crystal & case & method & remark & work-function modification Δϕ due to the coating [eV] \\
\hline
clean RuAl(110) surface & ordered monolayer of the alkyne C12H5F17 (R-C≡CH → RCC* + ½ H2, R = 1H,1H,2H,2H-perfluorodecyl), 2.66 molecules per nm², 1 per cell & optB88-vdW on rev-vdW-DF2 geometries & this kind of calculation missed its lab check; r2SCAN+rVV10's magnetism here may be an artefact; such changes were mostly too negative; noisy by about 0.05 eV & 0.66 \\
adsorbate-free Pt(111) surface & ordered monolayer of the thiol C6H5F9S (R-SH → RS* + ½ H2, R = 1H,1H,2H,2H-perfluorohexyl), 3 molecules per nm², 1 per cell & optB88-vdW on rev-vdW-DF2 geometries & this kind of calculation missed its lab check; such changes were mostly too negative; noisy by about 0.05 eV & -0.89 \\